Q: What does r²SCAN give for the complex formed by germanium substituting for aluminum and carbon substituting for aluminum in α-aluminum(III) oxide (in its lowest form at each charge) (remark: the supercell may bias an open shell's anisotropy; not checked against measurements)?
A: The P_min (q = +1, E_F at VBM), lowest principal value of the elastic dipole tensor P_ij (P > 0 for expansion) is -6.8 eV, the intermediate principal value of the elastic dipole tensor (positive = expansive) for charge state +1, Fermi level at the VBM is -6.8 eV and the highest elastic dipole principal value for the defect with charge +1, Fermi level at the top of the valence band (expansion positive) is 14.5 eV.

Task: estimate the DD-r²SCAN result for La on Hf's site next to S on O's site in monoclinic HfO2 (P21/c) (in its lowest form at each charge) (remark: not checked against measurements).
Answer: P_min (q = -1, E_F at VBM), lowest principal value of the elastic dipole tensor P_ij (P > 0 for expansion) 10.5 eV, intermediate principal value of the elastic dipole tensor (positive = expansive) for charge state -1, Fermi level at the VBM 30.2 eV and highest elastic dipole principal value for the defect with charge -1, Fermi level at the top of the valence band (expansion positive) 41.9 eV

Task: estimate the DD-r²SCAN result for the complex formed by a fluorine interstitial defect and beryllium substituting for gallium in gallium mononitride (in its lowest form at each charge) (remark: not checked against measurements).
Answer: P_min (q = -1, E_F at VBM), lowest principal value of the elastic dipole tensor P_ij (P > 0 for expansion) -2.3 eV, intermediate principal value of the elastic dipole tensor (positive = expansive) for charge state -1, Fermi level at the VBM -0.4 eV and highest elastic dipole principal value for the defect with charge -1, Fermi level at the top of the valence band (expansion positive) 19.9 eV

Q: What does r²SCAN give for the complex formed by hafnium substituting for silicon and carbon substituting for silicon in alpha-quartz silicon(IV) oxide (in its lowest form at each charge) (remark: not checked against measurements)?
A: The lowest eigenvalue of the elastic dipole tensor in charge state 0 (positive for lattice expansion) is -6.4 eV, the middle principal value of the elastic dipole tensor P_ij at q = 0 (positive = expands the crystal) is -1.4 eV and the maximum eigenvalue of the elastic dipole tensor P_ij for q = 0 (positive = expansive) is 6.1 eV.

Task: estimate the r²SCAN result for the complex formed by yttrium substituting for hafnium and fluorine substituting for oxygen in hafnium(IV) silicate (I4₁/amd) (in its lowest form at each charge) (remark: not checked against measurements).
Answer: lowest eigenvalue of the elastic dipole tensor in charge state 0 (positive for lattice expansion) 11.0 eV, middle principal value of the elastic dipole tensor P_ij at q = 0 (positive = expands the crystal) 12.3 eV and maximum eigenvalue of the elastic dipole tensor P_ij for q = 0 (positive = expansive) 15.7 eV

Q: What does HSE06 give for the complex formed by sulfur substituting for carbon and nitrogen substituting for carbon in 4H-carborundum (in its lowest form at each charge) (remark: the pair may not be bound; not checked against measurements)?
A: The P_min (q = +2, E_F at VBM), lowest principal value of the elastic dipole tensor P_ij (P > 0 for expansion) is 5.1 eV, the intermediate principal value of the elastic dipole tensor (positive = expansive) for charge state +2, Fermi level at the VBM is 13.2 eV and the highest elastic dipole principal value for the defect with charge +2, Fermi level at the top of the valence band (expansion positive) is 15.1 eV.